DFT results

harmonic transition-state theory on optB88-vdW//rev-vdW-DF2 predicts that the reaction CpH* → (Cp)* + H* on Ni-terminated δ-Ni2Si(100) (axes b < a < c) precovered with 15.3 Si per nm² (surface cell area 1.05 nm²) (remark: the same calculation in rev-vdW-DF2 missed its lab check on clean surfaces' barriers) has a log₁₀ of the forward rate constant k_f (s⁻¹) at 200 °C of 2.4, a log₁₀ of the forward rate constant k_f (s⁻¹) at 300 °C of 4.5, a log₁₀ of the forward rate constant k_f (s⁻¹) at 400 °C of 6.0 and a log10 of the reactive sticking coefficient at 300 °C of -2.6.
harmonic transition-state theory on RPBE//rev-vdW-DF2 gives the reaction Mo((CH3)3CN)2(N(CH3)2)2* → Mo((CH3)3CN)2(CH3NCH2)(N(CH3)2)* + H* on Mo(321) precovered with 3.0 N(CH3)2 per nm² (surface cell area 1.67 nm²) (remark: the program warned about an electronic state; an adsorbed state may be short-lived; may be too fast, as any rise to the separated fragments isn't counted; further bonds break past the saddle; the reactant is unbound in this method, so this means little) a log₁₀ of the forward rate constant k_f (s⁻¹) at 200 °C of -67.1, a log₁₀ of the forward rate constant k_f (s⁻¹) at 300 °C of -54.3 and a log₁₀ of the forward rate constant k_f (s⁻¹) at 400 °C of -45.4.
harmonic transition-state theory on optB88-vdW//rev-vdW-DF2 predicts that the reaction cyclo[CCHCHCHCH]* → cyclo[CCCHCHCH]* + H* on Si-terminated PtSi(011) (axes b < a < c) precovered with 12.7 Pt per nm² (1.58 nm² cell) (remark: the same calculation in rev-vdW-DF2 missed its lab check on clean surfaces' barriers; the surface itself rearranges; the layer rearranges into a lower form than its reference; an adsorbed state may be short-lived; the layer has a lower arrangement that the search missed; counts from the reactant's rearranged layer; the top may be too high, as its layer is in a higher form than the reactant's; the layer is metastable) has a log₁₀ of the forward rate constant k_f (s⁻¹) at 200 °C of 3.4, a log₁₀ of the forward rate constant k_f (s⁻¹) at 300 °C of 5.2 and a log₁₀ of the forward rate constant k_f (s⁻¹) at 400 °C of 6.4.
harmonic transition-state theory on RPBE//rev-vdW-DF2 predicts that the reaction CO2* → CO* + O* on Ir(211) precovered with 5.5 O per nm² (1.09 nm² cell) (remark: the reactant is unbound in this method, so this means little) has a log₁₀ of the forward rate constant k_f (s⁻¹) at 200 °C of -3.7, a log₁₀ of the forward rate constant k_f (s⁻¹) at 300 °C of -1.3 and a log₁₀ of the forward rate constant k_f (s⁻¹) at 400 °C of 0.5.
harmonic transition-state theory on RPBE//rev-vdW-DF2 gives Co(CO)3(NO)* → Co(CO)3* + NO* over CoSi(100) terminated by Co and Si, I precoverage 4.3 nm⁻² (surface cell area 1.17 nm²) (remark: the surface itself rearranges; an adsorbed state may be short-lived; may be too fast, as any rise to the separated fragments isn't counted; the reactant is unbound in this method, so this means little) a log₁₀ of the forward rate constant k_f (s⁻¹) at 200 °C of 13.0, a log₁₀ of the forward rate constant k_f (s⁻¹) at 300 °C of 13.1 and a log₁₀ of the forward rate constant k_f (s⁻¹) at 400 °C of 13.1.
harmonic transition-state theory on optB88-vdW//rev-vdW-DF2 predicts that CH3CH(CH3)NC(C)NCH(CH3)CH3(a) → CH3CH(CH3)NCC(a) + CH3CH(CH3)N(a), CoSi2(110), Co/Si termination (remark: the same calculation in rev-vdW-DF2 missed its lab check on barriers) has a log₁₀ of the forward rate constant k_f (s⁻¹) at 200 °C of 6.5, a log₁₀ of the forward rate constant k_f (s⁻¹) at 300 °C of 7.7, a log₁₀ of the forward rate constant k_f (s⁻¹) at 400 °C of 8.6 and a log10 of the reverse rate constant in s⁻¹ at 300 °C, per site at unit coverages of 6.2.
harmonic transition-state theory on optB88-vdW//rev-vdW-DF2 predicts that the decomposition of surface-bound BHF2 to surface-bound BHF and fluorine adatom on Rh(100) (remark: the same calculation in rev-vdW-DF2 missed its lab check on barriers; the path may rise further; only an estimate, as no saddle converged; further bonds break past the saddle) has a log₁₀ of the forward rate constant k_f (s⁻¹) at 200 °C of 7.1, a log₁₀ of the forward rate constant k_f (s⁻¹) at 300 °C of 8.0, a log₁₀ of the forward rate constant k_f (s⁻¹) at 400 °C of 8.7 and a log10 of the reactive sticking coefficient at 300 °C of -5.3.
harmonic transition-state theory on rev-vdW-DF2 gives the surface step TaCl5* + Si* → TaCl4* + SiCl* on the Si-terminated TaSi2(10-12) surface carrying 11.8 preadsorbed Si per nm² (surface cell area 1.53 nm²) (remark: this method missed its lab check on clean surfaces' barriers; a ligand has nearly left the adsorbed molecule; the surface itself rearranges; may be too fast, as any rise to the separated fragments isn't counted) a log10 of the forward reaction rate per site in s⁻¹ at unit coverages and 200 °C of 5.6, a log10 of the forward reaction rate per site in s⁻¹ at unit coverages and 300 °C of 6.9 and a log10 of the forward reaction rate per site in s⁻¹ at unit coverages and 400 °C of 7.8.
harmonic transition-state theory on r2SCAN+rVV10//rev-vdW-DF2 gives the dissociation of adsorbed HCOOH into adsorbed HCOO and H on CH3-precovered Ru(0001) (5.9 CH3 per nm²) (surface cell area 1.02 nm²) (remark: the same calculation in rev-vdW-DF2 missed its lab check on clean surfaces' barriers) a log₁₀ of the forward rate constant k_f (s⁻¹) at 200 °C of 13.0, a log₁₀ of the forward rate constant k_f (s⁻¹) at 300 °C of 13.0, a log₁₀ of the forward rate constant k_f (s⁻¹) at 400 °C of 13.0 and a log10 of the reverse rate constant in s⁻¹ at 300 °C, per site at unit coverages of 0.4.
harmonic transition-state theory on r2SCAN+rVV10//rev-vdW-DF2 gives the dissociation of adsorbed SiF3CH3 to adsorbed CH3 and SiF3 on Si-terminated HfSi(210) (lattice constants b < c < a) (remark: the same calculation in rev-vdW-DF2 missed its lab check on barriers) a log₁₀ of the forward rate constant k_f (s⁻¹) at 200 °C of 1.0, a log₁₀ of the forward rate constant k_f (s⁻¹) at 300 °C of 2.8, a log₁₀ of the forward rate constant k_f (s⁻¹) at 400 °C of 4.1, a log10 of the reverse rate constant in s⁻¹ at 300 °C, per site at unit coverages of 5.9 and a log10 of the reactive sticking coefficient at 300 °C of -7.6.
harmonic transition-state theory on rev-vdW-DF2 gives WOCl4* → WCl4* + O* on I-precovered, Si-terminated tetragonal WSi2(112) (5.6 I/nm²) (surface cell area 1.24 nm²) (remark: this method missed its lab check on clean surfaces' barriers; the surface itself rearranges; the layer rearranges into a higher form than its reference, and a lower one may exist; the layer has a lower arrangement that the search missed; the barrier may be too high, as the path starts above the reactants' lowest state; may include a further rebuilding of the surface; may be too fast, as any rise to the separated fragments isn't counted) a log₁₀ of the forward rate constant k_f (s⁻¹) at 200 °C of -1.4, a log₁₀ of the forward rate constant k_f (s⁻¹) at 300 °C of 1.0 and a log₁₀ of the forward rate constant k_f (s⁻¹) at 400 °C of 2.8.
harmonic transition-state theory on optB88-vdW//rev-vdW-DF2 predicts that adsorbed CH3CH(CH3)N → adsorbed CH3C(CH3)N + adsorbed H on η2-CuAl(001) with Al/Cu termination, lattice axes labelled so that b < c < a (remark: the same calculation in rev-vdW-DF2 missed its lab check on barriers) has a log₁₀ of the forward rate constant k_f (s⁻¹) at 200 °C of 13.0, a log₁₀ of the forward rate constant k_f (s⁻¹) at 300 °C of 13.1, a log₁₀ of the forward rate constant k_f (s⁻¹) at 400 °C of 13.1 and a log10 of the reverse rate constant in s⁻¹ at 300 °C, per site at unit coverages of 8.1.
harmonic transition-state theory on RPBE//rev-vdW-DF2 gives Ni(tmeda)Cl2* + Al(CH3)2* → Ni(tmeda)Cl* + Al(CH3)2Cl* on NiAl(100) (Al-terminated) (tmeda: tetramethylethylenediamine) (remark: the barrier may be far too high, as the path may not begin at the reactant's lowest pose; only an estimate, as no saddle converged) a log10 of the forward reaction rate per site in s⁻¹ at unit coverages and 200 °C of 6.3, a log10 of the forward reaction rate per site in s⁻¹ at unit coverages and 300 °C of 7.5, a log10 of the forward reaction rate per site in s⁻¹ at unit coverages and 400 °C of 8.3 and a log10 of the reverse rate constant in s⁻¹ at 300 °C, per site at unit coverages of 6.5.
harmonic transition-state theory on optB88-vdW//rev-vdW-DF2 gives the reaction cyclo[CH2CH2CHCHCH]* → CpH* + H* on Si/Ti-terminated Ti5Si3(0001) (remark: the same calculation in rev-vdW-DF2 missed its lab check on barriers; the program warned about an electronic state) a log₁₀ of the forward rate constant k_f (s⁻¹) at 200 °C of 6.7, a log₁₀ of the forward rate constant k_f (s⁻¹) at 300 °C of 8.0, a log₁₀ of the forward rate constant k_f (s⁻¹) at 400 °C of 8.9 and a log10 of the reverse rate constant in s⁻¹ at 300 °C, per site at unit coverages of -1.1.
harmonic transition-state theory on RPBE//rev-vdW-DF2 predicts that the SiH3SiH2–H bond-breaking step Si2H6* → SiH3SiH2* + H* on Si-terminated NiSi2(111) with 5.2 CH2CHCH2 nm⁻² preadsorbed (surface cell area 1.15 nm²) (remark: the surface itself rearranges; the layer rearranges into a lower form than its reference; the layer has a lower arrangement that the search missed; counts from the reactant's rearranged layer; the search may have missed a lower arrangement of the layer; the reactant is unbound in this method, so this means little) has a log₁₀ of the forward rate constant k_f (s⁻¹) at 200 °C of -7.9, a log₁₀ of the forward rate constant k_f (s⁻¹) at 300 °C of -4.3 and a log₁₀ of the forward rate constant k_f (s⁻¹) at 400 °C of -1.8.
harmonic transition-state theory on optB88-vdW//rev-vdW-DF2 gives the (hexafluoroacetylacetonato)(1,5-cyclooctadiene) Cu H-loss step Cu(hfac)(cod)* → Cu(cyclo[CH2CH2CHCHCH2CHCHCH])(hfac)* + H* on Al-terminated θ-CuAl2(001) precovered with 1.6 CH3CH(CH2)CH3 per nm² (1.83 nm² cell, cod: 1,5-cyclooctadiene, hfac: hexafluoroacetylacetonate) (remark: the same calculation in rev-vdW-DF2 missed its lab check on clean surfaces' barriers; the surface itself rearranges; an adsorbed state may be short-lived; it may split as it lands; the layer has a lower arrangement that the search missed; may be too fast, as any rise to the separated fragments isn't counted) a log₁₀ of the forward rate constant k_f (s⁻¹) at 200 °C of -0.4, a log₁₀ of the forward rate constant k_f (s⁻¹) at 300 °C of 2.0 and a log₁₀ of the forward rate constant k_f (s⁻¹) at 400 °C of 3.7.